DFT results

Q: What does PBE0-D3(BJ) give for the gas-phase reaction InH2Me → InH + CH4?
A: The transition-state imaginary wavenumber (magnitude) is 1215 cm-1, the transition-state In-H bond length (bond being broken) is 1.686 Å, the transition-state In-C bond length (bond being broken) is 2.483 Å and the r‡(C···H), forming is 1.868 Å.

Task: estimate the ωB97M-V result for the gas-phase reaction Al(acac)3 + NH3 → Al(NH2)(acac)2 + Hacac (acac: acetylacetonato).
Answer: transition-state imaginary wavenumber (magnitude) 550 cm-1, transition-state N-H bond length (bond being broken) 1.527 Å, transition-state Al-O bond length (bond being broken) 2.283 Å, r‡(O···H), forming 1.090 Å and r‡(Al···N), forming 1.874 Å